Computed values

When B1 BaO with 2 substitutional Ca on the Ba sublattice per 16-formula-unit supercell (one quasi-random cell, stress-free, space group Fmmm, pseudocubic axes a ≤ b ≤ c) is calculated with PBEsol on r2SCAN+rVV10 geometries (remark: not checked against measurements; its symmetry isn't settled), the mean Born effective charge of O along a is -2.72 e, the mean Born effective charge of O along b is -2.72 e and the mean Born effective charge of O along c is -2.72 e. When (Lu, H) co-doped anatase TiO₂ (1 Lu_Ti + 1 H_i in 16 f.u.) (lowest-energy config. found, stress = 0, SG Pm, ideal anatase axes a ≤ b) is calculated with PBEsol on r2SCAN+rVV10 geometries (remark: not checked against measurements), the mean Born effective charge of O along a is -3.17 e, the mean Born effective charge of O along b is -3.08 e, the mean Born effective charge of O along c is -2.76 e, the mean Born effective charge of H along a is 0.66 e, the mean Born effective charge of H along b is 0.51 e and the mean Born effective charge of H along c is 0.40 e.